Q: What does r2SCAN+rVV10 give for Cs2HgPo [Fm-3m]?
A: The average QTAIM charge of Cs is 0.72 e, the average QTAIM charge of Hg is -0.16 e and the average QTAIM charge of Po is -1.27 e.